At the r²SCAN+rVV10 level, Y,Ta-codoped polar orthorhombic ZrO2 (Pca2₁) with 6.25% Y and 6.25% Ta on the cation sites (film orientation (001), biaxial strain +2%, alloy model: one Zr28Y2Ta2O64 SQS, domain state: single, tensor axes: 1 = long axis, 3 = P direction from the fluorite reference) (remark: not checked against measurements) shows an e33 piezoelectric coefficient of -2.40 C m⁻², an e31 piezoelectric coefficient of -3.33 C m⁻², an e32 piezoelectric coefficient of -2.32 C m⁻², an e15 piezoelectric coefficient of -0.59 C m⁻² and an e24 piezoelectric coefficient of 0.56 C m⁻². According to PBEsol, wurtzite GaN with Zn on 16.7% of the cation sites and Ta on 8.33% of the cation sites (stress-free, one quasi-random Ga36Zn8Ta4N48 cell, single domain) (remark: not checked against measurements) has an e33 piezoelectric coefficient of 0.87 C m⁻², an e31 piezoelectric coefficient of -0.37 C m⁻², an e15 piezoelectric coefficient of -0.24 C m⁻² and a piezoelectric modulus e31,f of a laterally clamped film of -0.63 C m⁻². According to HSE06, wurtzite GaN with La on 16.7% of the cation sites (stress-free, one quasi-random Ga40La8N48 cell, single domain) (remark: not checked against measurements) has an e33 piezoelectric coefficient of 0.90 C m⁻², an e31 piezoelectric coefficient of -0.51 C m⁻², an e15 piezoelectric coefficient of -0.42 C m⁻² and a piezoelectric modulus e31,f of a laterally clamped film of -0.82 C m⁻². According to PBEsol, polar orthorhombic (Pca21) ZrO2 with Ba on 3.12% of the cation sites and compensating vacancies on 1.56% of the O sites (film orientation (001), biaxial strain +2%, alloy model: one Zr31BaO63 SQS, domain state: single, tensor axes: 1 = long axis, 3 = P direction from the fluorite reference) (remark: not checked against measurements) has an e33 piezoelectric coefficient of -2.11 C m⁻², an e31 piezoelectric coefficient of -2.91 C m⁻², an e32 piezoelectric coefficient of -2.32 C m⁻², an e15 piezoelectric coefficient of -0.60 C m⁻² and an e24 piezoelectric coefficient of 0.50 C m⁻². At the r²SCAN level, polar orthorhombic (Pca21) ZrO2 with Mg on 3.12% of the cation sites and compensating vacancies on 1.56% of the O sites (film orientation (001), biaxial strain -2%, alloy model: one Zr31MgO63 SQS, domain state: single, tensor axes: 1 = long axis, 3 = P direction from the fluorite reference) (remark: not checked against measurements; functionals disagree widely) shows an e33 piezoelectric coefficient of -0.53 C m⁻². At the r²SCAN+rVV10 level, polar orthorhombic (Pca21) Hf0.25Zr0.75O2 with Ba on 6.25% of the cation sites and compensating vacancies on 3.12% of the O sites (σ = 0, Zr23Hf7Ba2O62 SQS (one configuration), monodomain, direction 1 = longest axis, direction 3 = +P defined from the fluorite structure) (remark: not checked against measurements) shows an e33 piezoelectric coefficient of -1.65 C m⁻², an e31 piezoelectric coefficient of -1.57 C m⁻², an e32 piezoelectric coefficient of -2.13 C m⁻², an e15 piezoelectric coefficient of -0.33 C m⁻² and an e24 piezoelectric coefficient of 0.50 C m⁻². At the r²SCAN+rVV10 level, wz-ZnO:Li,Al with 25% Li and 25% Al as percentages of all cation sites (zero external stress, random alloy modelled by one Zn24Li12Al12O48 SQS, no domain walls) (remark: not checked against measurements) shows an e33 piezoelectric coefficient of 1.34 C m⁻², an e31 piezoelectric coefficient of -0.54 C m⁻², an e15 piezoelectric coefficient of -0.51 C m⁻² and a piezoelectric modulus e31,f of a laterally clamped film of -1.15 C m⁻². According to r²SCAN, polar orthorhombic (Pca21) HfO2 ((011) film with ε_xx = ε_yy = +1% in the film plane, monodomain, index 1 for the long axis, index 3 for the polarization direction relative to fluorite) (remark: not checked against measurements) has an e33 piezoelectric coefficient of -1.42 C m⁻², an e31 piezoelectric coefficient of -2.44 C m⁻², an e32 piezoelectric coefficient of -1.64 C m⁻², an e15 piezoelectric coefficient of -0.45 C m⁻² and an e24 piezoelectric coefficient of 0.57 C m⁻².